First-principles data

According to r2SCAN+rVV10, isolated palladium atom on a free-standing hexagonal BN monolayer with a single boron vacancy (where it lands) has a Pd Bader charge of 0.82 e, a Hirshfeld spin moment of Pd of 0.51 Bohr magnetons, a net spin moment of 1 Bohr magnetons and a distance of closest approach between Pd and N atoms of 1.90 Å.